## CsLi3S2 (P-3m1), +2% biaxial strain in the (0001) plane, other dimensions held
PBE results
hole mass (harmonic mean over directions): 3.043 m_e

## TiSiO4 (P63mc, no. 186)
PBEsol results
remark: doubtful
hole mass (harmonic mean over directions): 1.780 m_e

## ordered AlAs0.5Sb0.5 (P-4m2, no. 115)
PBE+D3 results
hole mass (harmonic mean over directions): 0.185 m_e
shear modulus (Hill average): 34.10 GPa
Young's modulus (Hill average): 85.93 GPa
elastic constant C11: 111.7 GPa
elastic constant C12: 23.10 GPa

## SnMgO2, sheet
LDA results
remark: doubtful: it relaxed to a cell whose proportions differ from the given one's by over 8%
hole mass (harmonic mean over directions): 1.582 m_e

## SnO (Pmn21, no. 31), -3% equibiaxial strain in (010)
rVV10 results
hole mass (harmonic mean over directions): 0.921 m_e
energy relative to the unstrained cell: 9.187 meV/atom
mean in-plane stress, positive in tension: -2.512 GPa

## InScYN3 (C2/m, no. 12), under an applied pressure of 12 GPa
r2SCAN results
hole mass (harmonic mean over directions): 0.572 m_e

## CsH2SbO4 (P21, no. 4), -1.5% equibiaxial strain in (001)
PBE+D3 results
remark: doubtful
hole mass (harmonic mean over directions): 7.736 m_e

## ordered Hf0.25Ti0.75O2 (Cm, no. 8), -2.25% equibiaxial strain in (001)
GFN1-xTB (tight binding) results
remark: doubtful
hole mass (harmonic mean over directions): 3.052 m_e

## ordered Mg2Ge0.5Si0.5O4 (P3m1, no. 156)
r2SCAN results
hole mass (harmonic mean over directions): 3.845 m_e

## CdGeBr6 (R3, no. 146)
PBE+D3(BJ) results
remark: doubtful
hole mass (harmonic mean over directions): 1.302 m_e

## TaYO4 (P21/c, no. 14)
MS2 results
hole mass (harmonic mean over directions): 3.329 m_e

## MgSn5O6 (P4mm, no. 99)
r²SCAN+D3(BJ) results
hole mass (harmonic mean over directions): 1.342 m_e

## PbHfBa2O6 (P4/mmm, no. 123)
PBEsol results
remark: doubtful
hole mass (harmonic mean over directions): 0.687 m_e

## ScAl3O6 (R3)
r2SCAN results
remark: doubtful
hole mass (harmonic mean over directions): 1.086 m_e

## Sc3InN4 (P21/m), +0.75% uniaxial strain along [100]
r2SCAN results
hole mass (harmonic mean over directions): 0.567 m_e
energy relative to the unstrained cell: 0.626 meV/atom
uniaxial stress, positive in tension: 2.553 GPa

## NaCl-type AgCl, +0.75% axial strain in the [110] direction
LDA results
remark: doubtful
hole mass (harmonic mean over directions): 0.623 m_e